1. interstitially incorporated Pb in amorphous Al2O3, q = +3, average of the lowest-energy sites of the cells: r²SCAN (remark: this method missed its lab check; a learned potential made the glass; charge or spin leaves the guest in some cells) distance from Pb to its nearest atom 2.24 Å
2. interstitially incorporated Pb in amorphous SiO2, q = 0, average of the lowest-energy sites of the cells: r²SCAN (remark: this method missed its lab check; a learned potential made the glass) distance from Pb to its nearest atom 2.51 Å
3. an extra Pb atom in amorphous InGaZnO4, charge +2, mean over cells' lowest sites: r²SCAN (remark: this method missed its lab check; a learned potential made the glass) distance from Pb to its nearest atom 2.24 Å
4. an extra Pb atom in porous organosilicate glass (SiCOH) with two methyl groups to three Si, charge +1, mean over cells' lowest sites: r²SCAN (remark: this method missed its lab check; the glass is a bond-switching model) distance from Pb to its nearest atom 2.56 Å